crystal & case & method & remark & result \\
\hline
amorphous Ga-Zn oxide (Ga:Zn = 5:1) & O atom (bonded to 3 Ga; 2.64 Å from the defect) at interstitial H (charge -1; as H on metal; nearest metals Ga at 1.6 Å, Zn at 1.9 Å, Ga at 3.0 Å, Ga at 3.2 Å and Ga at 3.2 Å) & LAK on r2SCAN geometries & such values missed their lab check; a learned potential made the glass; usually not the lowest form at this charge & NQCC C_Q for ¹⁷O 5.40 MHz \\
amorphous In-Ga-Zn oxide (In:Ga:Zn = 1:3:6) & O atom (bonded to 2 Ga and 2 Zn at 1.85 to 2.25 Å), defect-free, quenched sample 8 & LAK on r2SCAN geometries & such values missed their lab check; a learned potential made the glass & NQCC C_Q for ¹⁷O -2.28 MHz \\
a-InZnO (In:Zn = 5:1) & O atom (bonded to 2 In and 1 Zn at 2.00 to 2.10 Å), defect-free, quenched sample 4 & LAK on r2SCAN geometries & such values missed their lab check; a learned potential made the glass & NQCC C_Q for ¹⁷O 3.11 MHz \\
a-InGaO (In:Ga = 1:2) & O atom (bonded to 1 In and 2 Ga; 2.76 Å from the defect) at interstitial H (charge -1; as H on metal; nearest metals Ga at 1.5 Å, In at 2.7 Å, Ga at 2.8 Å, Ga at 3.5 Å and Ga at 3.6 Å) & HSE06 on r2SCAN geometries & such values missed their lab check; a learned potential made the glass; usually not the lowest form at this charge; includes a lasting rearrangement of the glass & NQCC C_Q for ¹⁷O 6.53 MHz \\
a-InZnO (In:Zn = 1:3) & O atom (bonded to 1 In and 2 Zn; to 1 In and 3 Zn without the defect; 1.53 Å from the defect) at interstitial H (charge -1; as a hydroxyl; nearest metals Zn at 2.3 Å, Zn at 2.5 Å, Zn at 2.7 Å, In at 2.7 Å and In at 2.7 Å) & LAK on r2SCAN geometries & such values missed their lab check; a learned potential made the glass; it may ionize in a larger cell; metals trap two of the electrons, and in HSE06 such forms are almost never as stable as charge +1 & NQCC C_Q for ¹⁷O 2.45 MHz \\
amorphous In-Ga-Zn-O (In:Ga:Zn = 2:1:3) & O atom (bonded to 1 In, 1 Ga and 1 Zn; 2.87 Å from the defect) at an O vacancy holding one H (charge +1; as H on metal; the missing O was bonded to 1 Ga and 2 Zn; nearest metals Ga at 1.8 Å, Zn at 1.9 Å, Zn at 2.1 Å, Zn at 2.9 Å and Ga at 3.3 Å) & HSE06 on r2SCAN geometries & such values missed their lab check; a learned potential made the glass & NQCC C_Q for ¹⁷O 4.27 MHz \\
amorphous Ga-Zn oxide (Ga:Zn = 2:1) & O atom (bonded to 2 Ga and 1 Zn; 3.89 Å from the defect) at interstitial H (charge +1; as a hydroxyl; nearest metals Ga at 2.3 Å, Ga at 2.4 Å, Ga at 2.6 Å, Zn at 2.6 Å and Zn at 3.0 Å) & r2SCAN & such values missed their lab check; a learned potential made the glass & NQCC C_Q for ¹⁷O 5.71 MHz; η (EFG) 0.41 \\
In2O3 in the amorphous phase & O atom (bonded to 3 In; 3.21 Å from the defect) at an O vacancy holding one H (charge +1; as H on metal; the missing O was bonded to 4 In; nearest metals In at 2.1 Å, In at 2.1 Å, In at 2.4 Å, In at 2.5 Å and In at 3.5 Å) & r2SCAN & such values missed their lab check; a learned potential made the glass & NQCC C_Q for ¹⁷O 5.81 MHz; η (EFG) 0.32 \\
amorphous In-Ga-Zn-O (In:Ga:Zn = 5:1:3) & O atom (bonded to 1 In, 1 Ga and 2 Zn; 3.34 Å from the defect) at interstitial H (charge -1; as a hydroxyl; nearest metals Zn at 2.6 Å, Zn at 2.6 Å, In at 2.6 Å, In at 2.6 Å and Ga at 2.7 Å) & HSE06 on r2SCAN geometries & such values missed their lab check; a learned potential made the glass; metals trap two of the electrons, and in HSE06 such forms are almost never as stable as charge +1; includes a lasting rearrangement of the glass & NQCC C_Q for ¹⁷O -2.71 MHz \\
amorphous In-Ga-Zn-O (In:Ga:Zn = 1:2:1) & O atom (bonded to 1 In and 2 Zn; to 2 In and 2 Zn without the defect; 2.75 Å from the defect) at an O vacancy (charge +2; the missing O was bonded to 1 In, 1 Ga and 1 Zn; nearest metals Ga at 1.9 Å, Zn at 2.1 Å, In at 3.0 Å, In at 3.1 Å and In at 3.4 Å) & r2SCAN & such values missed their lab check; a learned potential made the glass; the structure isn't a minimum in HSE06; includes a lasting rearrangement of the glass & NQCC C_Q for ¹⁷O 5.03 MHz; η (EFG) 0.14 \\
amorphous In-Ga-Zn-O (In:Ga:Zn = 2:3:1) & O atom (bonded to 3 In and 1 Ga; 2.54 Å from the defect) at an O vacancy with one H 2.0 Å away (charge -1; as H on metal; the missing O was bonded to 1 In and 2 Ga; the metals nearest to the vacant site are In at 1.5 Å, Ga at 2.0 Å, Ga at 2.6 Å, Zn at 3.3 Å and Ga at 3.4 Å) & LAK on r2SCAN geometries & such values missed their lab check; a learned potential made the glass; it may ionize in a larger cell; metals trap two of the electrons, and in HSE06 such forms are almost never as stable as charge +1 & NQCC C_Q for ¹⁷O -3.46 MHz \\
amorphous Ga-Zn oxide (Ga:Zn = 1:1) & O atom (bonded to 2 Ga and 2 Zn at 1.89 to 2.07 Å), defect-free, quenched sample 3 & LAK on r2SCAN geometries & such values missed their lab check; a learned potential made the glass & NQCC C_Q for ¹⁷O 2.00 MHz \\
a-InGaO (In:Ga = 1:1) & O atom (bonded to 2 In and 1 Ga; 3.24 Å from the defect) at an O vacancy holding one H (charge +1; as H on metal; the missing O was bonded to 1 In and 2 Ga; nearest metals Ga at 1.6 Å, In at 2.2 Å, Ga at 2.8 Å, In at 3.4 Å and Ga at 3.6 Å) & LAK on r2SCAN geometries & such values missed their lab check; a learned potential made the glass; includes a lasting rearrangement of the glass & NQCC C_Q for ¹⁷O 5.93 MHz \\
a-InZnO (In:Zn = 1:2) & O atom (bonded to 1 In and 3 Zn; 3.42 Å from the defect) at an O vacancy holding one H (charge +1; as H on metal; the missing O was bonded to 2 In and 2 Zn; nearest metals Zn at 1.9 Å, In at 2.3 Å, Zn at 2.6 Å, In at 2.7 Å and Zn at 3.1 Å) & LAK on r2SCAN geometries & such values missed their lab check; a learned potential made the glass & NQCC C_Q for ¹⁷O -1.11 MHz \\
amorphous InGaZnO4 of low density (4.75 g/cm³) & O atom (bonded to 2 Ga and 1 Zn; 2.78 Å from the defect) at an O vacancy (charge +2; the missing O was bonded to 2 Ga and 2 Zn; nearest metals Ga at 1.7 Å, Zn at 2.1 Å, Ga at 2.5 Å, Zn at 2.7 Å and Ga at 3.1 Å) & HSE06 on r2SCAN geometries & such values missed their lab check; a learned potential made the glass; includes a lasting rearrangement of the glass & NQCC C_Q for ¹⁷O 5.31 MHz \\
amorphous In-Ga-Zn-O (In:Ga:Zn = 3:1:2) & O atom (bonded to 3 In; 3.45 Å from the defect) at interstitial H (charge -1; as a hydroxyl; nearest metals Ga at 2.3 Å, Zn at 2.6 Å, In at 2.7 Å, Ga at 2.8 Å and In at 2.8 Å) & r2SCAN & such values missed their lab check; a learned potential made the glass; it may ionize in a larger cell; metals trap two of the electrons, and in HSE06 such forms are almost never as stable as charge +1 & NQCC C_Q for ¹⁷O 3.76 MHz; η (EFG) 0.30 \\